## rhombohedral CaB$_3$C$_3$ (space group R3m, no. 160), point defect Y$_{\mathrm{Ca}}$, 1 in 4
r2SCAN results
mean density of states in a window of roughly ±0.4 eV centred on E$_F$: 0.274 states/eV per atom

## monoclinic WSnTeSe$_3$ (space group C2/m, no. 12)
optB88-vdW results
mean density of states in a window of roughly ±0.4 eV centred on E$_F$: 0.479 states/eV per atom

## orthorhombic HfTa$_3$Se$_7$O (space group Pmm2, no. 25)
PBEsol results
mean density of states in a window of roughly ±0.4 eV centred on E$_F$: 0.430 states/eV per atom

## tetragonal SrBaNb$_2$O$_6$ (space group P4/mmm, no. 123)
LDA results
mean density of states in a window of roughly ±0.4 eV centred on E$_F$: 0.232 states/eV per atom

## rhombohedral CdFeO$_2$ (space group R$\bar{3}$m, no. 166), point defect N$_{\mathrm{O}}$, 12.5% N
PBE+U results
mean density of states in a window of roughly ±0.4 eV centred on E$_F$: 0.230 states/eV per atom
near-E$_F$ spin polarization: -91.90 %
net μ$_{spin}$ per cell: 17.08 Bohr magnetons
largest local spin magnetic moment μ$_{spin}$: 3.838 Bohr magnetons

## hexagonal TaPbS$_2$ (space group P6$_3$/mmc, no. 194)
PBEsol results
mean density of states in a window of roughly ±0.4 eV centred on E$_F$: 0.298 states/eV per atom

## tetragonal Sn$_3$CuO$_4$ (space group P4mm, no. 99), point defect V$_{\mathrm{O}}^{×}$ (next to 2 Cu), 32-atom cell
PBE+D3(BJ)+U results
mean density of states in a window of roughly ±0.4 eV centred on E$_F$: 0.171 states/eV per atom

## Ga4P3N (space group P-43m)
PBE results
mean density of states in a window of roughly ±0.4 eV centred on E$_F$: 0.041 states/eV per atom
E$_{mix}$ (ref. GaN and GaP, both F$\bar{4}$3m): 150.0 meV per atom

## monoclinic ZrTi$_3$Si$_8$ (space group Cm, no. 8)
PBEsol results
mean density of states in a window of roughly ±0.4 eV centred on E$_F$: 0.282 states/eV per atom

## TaMoS4 (space group P-6m2), Nb substituting for Mo, 1 in 4
PBE+D3(BJ) results
remark: doubtful
mean density of states in a window of roughly ±0.4 eV centred on E$_F$: 0.450 states/eV per atom

## hexagonal MoVS$_4$ (space group P$\bar{6}$m2, no. 187)
r2SCAN+D3(BJ) results
mean density of states in a window of roughly ±0.4 eV centred on E$_F$: 0.157 states/eV per atom
near-E$_F$ spin polarization: -36.13 %
largest local spin magnetic moment μ$_{spin}$: 0.846 Bohr magnetons

## rhodplumsite (Rh$_3$Pb$_2$S$_2$), point defect N$_{\mathrm{S}}$, 1 in 8
r2SCAN results
mean density of states in a window of roughly ±0.4 eV centred on E$_F$: 0.458 states/eV per atom

## rhombohedral RuCo$_3$Si$_4$ (space group R3, no. 146)
LDA results
mean density of states in a window of roughly ±0.4 eV centred on E$_F$: 0.554 states/eV per atom
near-E$_F$ spin polarization: -12.11 %
largest local spin magnetic moment μ$_{spin}$: 0.155 Bohr magnetons

## Ta2Nb4C3 (space group P-3m1)
PBE results
mean density of states in a window of roughly ±0.4 eV centred on E$_F$: 0.419 states/eV per atom

## BaAlGe (space group P-6m2), Zn substituting for Al, under +2.25% of biaxial strain in the (0001) plane (on the ordered crystal's own axes), 1 in 8
WC results
mean density of states in a window of roughly ±0.4 eV centred on E$_F$: 0.534 states/eV per atom

## Pt8Ge3Si5 (space group Pm), neutral Si vacancy (site 1 of 4), 32-atom cell
r2SCAN results
mean density of states in a window of roughly ±0.4 eV centred on E$_F$: 0.231 states/eV per atom

## hexagonal molybdenum mononitride (MoN) (space group P6$_3$/mmc, no. 194), point defect W$_{\mathrm{Mo}}$ (site 1 of 2), 6.25% W
r2SCAN results
mean density of states in a window of roughly ±0.4 eV centred on E$_F$: 0.398 states/eV per atom

## monoclinic Ir$_2$MoWO$_{10}$ (space group Cm, no. 8)
revPBE results
mean density of states in a window of roughly ±0.4 eV centred on E$_F$: 0.301 states/eV per atom

## C54 titanium disilicide, point defect W$_{\mathrm{Ti}}$, 1 in 12
r2SCAN results
mean density of states in a window of roughly ±0.4 eV centred on E$_F$: 0.302 states/eV per atom

## monoclinic Ta$_2$Nb$_2$V$_2$C$_5$N (space group Pm, no. 6)
PBEsol results
mean density of states in a window of roughly ±0.4 eV centred on E$_F$: 0.472 states/eV per atom
E$_{mix}$ (ref. TaNbVN$_3$ and TaNbVC$_3$, both P$\bar{6}$): 0.210 meV per atom

## monoclinic TiIrSi$_2$ (space group P2$_1$/m, no. 11), point defect Ti$_{\mathrm{Si}}^{×}$ (6-fold site), 32-atom cell
TPSS results
mean density of states in a window of roughly ±0.4 eV centred on E$_F$: 0.542 states/eV per atom

## orthorhombic FeCoPtNi (space group Pmmm, no. 47), point defect Al$_{\mathrm{Co}}$, 1 in 8
PBEsol results
mean density of states in a window of roughly ±0.4 eV centred on E$_F$: 0.807 states/eV per atom
near-E$_F$ spin polarization: -41.73 %
largest local spin magnetic moment μ$_{spin}$: 2.864 Bohr magnetons

## rhombohedral RuIr (space group R$\bar{3}$m, no. 166), point defect Ag$_{\mathrm{Ir}}$, 1 in 16
PBE results
mean density of states in a window of roughly ±0.4 eV centred on E$_F$: 1.009 states/eV per atom

## hexagonal HfNb$_2$Mo$_3$N$_6$ (space group P$\bar{6}$m2, no. 187)
PBE+SOC results
mean density of states in a window of roughly ±0.4 eV centred on E$_F$: 0.466 states/eV per atom